## atomic H adsorbed on GaAs(100)-(2×2), ending in As-S pairs, coverage of 0.78 nm⁻²
HSE06-D3//r2SCAN+rVV10 results
remark: not checked against measurements; a bond of the surface opens
adsorption energy (negative if bound): -1.91 eV
adsorption energy relative to ½ H2: 0.36 eV

## AlMe3 adsorbed on bare In0.5Ga0.5As(110), coverage 0.69 per nm², intact
ωB97M-V//r2SCAN+rVV10 results
remark: the same calculation in r2SCAN+rVV10 missed its lab check; the alloy is an ordered stand-in; counts from the monomer, though the vapour can be largely dimers
adsorption energy (negative if bound): -1.27 eV

## SiMe3(NEt2) adsorbed on Si(100)-(2×1), with one Cl on each dimer atom, coverage 0.85 per nm², intact
RPBE-D3//r2SCAN+rVV10 results
remark: not checked against measurements; the gap nearly closes, so it's sensitive to the cell and method
adsorption energy (negative if bound): -0.48 eV

## MoO2Cl2 adsorbed on Ru(0001) precovered with 1 ML H in fcc hollows, undissociated, 0.99 molecules/nm²
rev-vdW-DF2 results
remark: not checked against measurements
adsorption energy (negative if bound): -0.38 eV

## NH3 adsorbed on fluorinated MgO(111), with 13.1 bridging F per nm², undissociated, 1.09 molecules/nm²
HSE06-D3//r2SCAN+rVV10 results
remark: not checked against measurements
adsorption energy (negative if bound): -0.16 eV

## BCl3/chlorinated m-HfO2(-111) with 2.3 terminal + 6.9 bridging Cl nm⁻², undissociated, 0.76 molecules/nm²
RPBE-D3//r2SCAN+rVV10 results
remark: not checked against measurements
adsorption energy (negative if bound): -0.30 eV

## atomic F adsorbed on Si-terminated hexagonal MoSi2(10-11)
optB88-vdW//rev-vdW-DF2 results
remark: the same calculation in rev-vdW-DF2 missed its lab check
adsorption energy E_ads (negative = bound): -5.12 eV
formation energy relative to HF(g) and H2(g): -1.32 eV

## MeSH adsorbed on α-cristobalite SiO2(101) with 2.4 OSiMe3 and 2.4 OH per nm², undissociated, 0.61 molecules/nm²
RPBE-D3//r2SCAN+rVV10 results
remark: not checked against measurements; distant slab atoms move, so it may depend on the cell's size; one of several forms of this termination
adsorption energy (negative if bound): -0.45 eV

## HfCl4 on (2×1) Si0.5Ge0.5(100) with the dimer dangling bonds saturated by chlorine, one Cl per dimer atom, undissociated, 0.82 molecules/nm²
RPBE-D3//r2SCAN+rVV10 results
remark: not checked against measurements; one random arrangement of the alloy
adsorption energy (negative if bound): -0.29 eV

## atomic N adsorbed on amorphous Si3N4 with 4.3 NH2 and 4.3 NH per nm², coverage of 0.86 nm⁻²
RPBE-D3//r2SCAN+rVV10 results
remark: not checked against measurements; one small patch, and a learned potential made the glass; the surface is metastable, as it has a lower form; a bond of the surface opens
adsorption energy (negative if bound): -3.16 eV
adsorption energy relative to ½ N2: 1.89 eV

## SiClF3 adsorbed on Ni-terminated δ-Ni2Si(100) (axes b < a < c)
rev-vdW-DF2 results
remark: this method missed its lab check
adsorption energy E_ads (negative = bound): -0.49 eV
formation energy referenced to gas-phase HF, SiH4, HCl and H2: -5.13 eV

## SiCl4 adsorbed on hydroxylated α-Al2O3(0001), with 5.1 terminal OH and 5.1 bridging OH per nm², coverage 0.73 per nm², intact
HSE06-D3//r2SCAN+rVV10 results
remark: not checked against measurements; at best metastable, as a reacted form is lower in r2SCAN+rVV10
adsorption energy (negative if bound): -0.50 eV

## WCl5 adsorbed on bare W(110), coverage 0.88 per nm², intact
r2SCAN+rVV10 results
remark: this method missed its lab check; at best metastable, as a reacted form is lower in r2SCAN+rVV10
adsorption energy (negative if bound): -5.84 eV

## Si2Cl6 adsorbed on Si/Ti-terminated Ti5Si3(0001)
optB88-vdW//rev-vdW-DF2 results
remark: the same calculation in rev-vdW-DF2 missed its lab check; the program warned about an electronic state; some starts fell apart, so it may be short-lived
adsorption energy E_ads (negative = bound): -1.22 eV
formation energy taking HCl(g), SiH4(g) and H2(g) as reference states: -6.14 eV

## WF6 adsorbate on a bare m-ZrO2(-111) slab, undissociated, 0.75 molecules/nm²
RPA+rSE@PBEsol//r2SCAN+rVV10 results
remark: not checked against measurements; at best metastable, as a reacted form is lower in r2SCAN+rVV10
adsorption energy (negative if bound): -2.25 eV

## Ni(acac)2 adsorbed on Al/Ni-terminated NiAl(110) precovered with 12.2 Al per nm², 1.64 nm² cell, acac: acetylacetonate
rev-vdW-DF2 results
remark: this method missed its lab check on clean surfaces; an adsorbed state may be short-lived
adsorption energy E_ads (negative = bound): -3.26 eV